Computed values

The reaction Si-Si + H2O → Si-OH + H-Si of one molecule with one Si-Si bond in a-Si:H (10% H, H₁₂Si₁₀₈ cell) (at one 2.34 Å bond picked as typical, with the attacked Si bonded to 4 Si, and the leaving Si to 4 Si at angles of 106°, 106° and 109° to the bond, in the product) was studied in r2SCAN+rVV10 (remark: a learned potential made the glass; other bonds change too), where its interatomic distance between the attacked and leaving silicon atoms equals 3.06 Å, its r(Si_attacked–O_molecule) equals 1.77 Å, its distance between the attacking molecule's oxygen and the transferring hydrogen equals 2.29 Å and its distance between the leaving-group silicon and the transferring hydrogen equals 1.56 Å.

The reaction Si-Si + H2O → Si-OH + H-Si of one molecule with one Si-Si bond in hydrogenated silicon-rich silicon nitride (SRN, a-SiN:H, H atomic fraction 13%) represented by Si₅₂N₅₆H₁₆ (at one 2.34 Å bond picked as typical, with the attacked Si bonded to 3 N and 1 Si, and the leaving Si to 2 N and 2 Si at angles of 98°, 118° and 121° to the bond, with the molecule beside it, before it reacts) was studied in r2SCAN+rVV10 (remark: the glass is a bond-switching model), where its interatomic distance between the attacked and leaving silicon atoms equals 2.35 Å, its r(Si_attacked–O_molecule) equals 2.83 Å, its distance between the attacking molecule's oxygen and the transferring hydrogen equals 0.97 Å and its distance between the leaving-group silicon and the transferring hydrogen equals 2.97 Å.

The reaction Si-Si + HF → Si-F + H-Si of one molecule with one Si-Si bond in amorphous Si₄₀C₄₄H₆₀ (SiC:H, [H] = 42 at.%) (at one 2.47 Å bond picked for a low transition state, with the attacked Si bonded to 3 C and 1 Si, and the leaving Si to 3 C and 1 Si at angles of 101°, 110° and 119° to the bond, in the product) was studied in r2SCAN+rVV10 (remark: the glass is a bond-switching model), where its interatomic distance between the attacked and leaving silicon atoms equals 3.58 Å, its r(Si_attacked–F_molecule) equals 1.63 Å, its distance between the attacking molecule's fluorine and the transferring hydrogen equals 1.99 Å and its distance between the leaving-group silicon and the transferring hydrogen equals 1.46 Å.

The reaction Si-Si + HF → Si-F + H-Si of one molecule with one Si-Si bond in SiOₓ glass (x = 1.5, simulated as Si₄₄O₆₆) (at one 2.32 Å bond picked as typical, with the attacked Si bonded to 3 O and 1 Si, and the leaving Si to 2 O and 2 Si at angles of 97°, 109° and 130° to the bond, in the product) was studied in r2SCAN+rVV10 (remark: the glass is a bond-switching model), where its interatomic distance between the attacked and leaving silicon atoms equals 3.33 Å, its r(Si_attacked–F_molecule) equals 1.59 Å, its distance between the attacking molecule's fluorine and the transferring hydrogen equals 2.15 Å and its distance between the leaving-group silicon and the transferring hydrogen equals 1.46 Å.